compound	space group	functional	remark	computed energy band gap [eV]	experiment
antimony(III) sulfide (Sb₂S₃)	Pnma	r2SCAN+D3(BJ)	-	1.35	band gap 1.68 eV
HfO₈Sn₃	C2	vdW-DF	doubtful: it relaxed to a cell whose proportions differ from the given one's by over 8%	2.39	-